{"compound": "Al4ZnMgO8", "space_group": "F-43m", "method": "r2SCAN+D3(BJ)-ATM", "theoretical energy band gap [eV]": 5.32}
{"compound": "rock-salt PbTe", "system": "(001) facet, slab thickness = 12.9 Å", "method": "WC", "remark": "doubtful: the k-points may have missed a band edge, or a crossing of bands", "theoretical energy band gap [eV]": 1.08, "experiment": "bulk PbTe (Fm-3m): band gap 0.3 eV (298 K)"}